DFT results

At the DFT-r2SCAN level, tetragonal La4CuIn3 intermetallic in P4/mmm shows an elastic constant C11 of 65.3 GPa, an elastic constant C12 of 36.5 GPa, an elastic constant C13 of 45.6 GPa, an elastic constant C33 of 64.1 GPa, an elastic constant C44 of 32.6 GPa and an elastic constant C66 of 32.8 GPa. According to r2SCAN+rVV10, monoclinic lead titanium oxide (PbTiO3) in C2/m has an elastic constant C11 of 177 GPa, an elastic constant C12 of 83.7 GPa, an elastic constant C13 of 57.0 GPa, an elastic constant C22 of 226 GPa, an elastic constant C23 of 73.1 GPa and an elastic constant C33 of 81.1 GPa.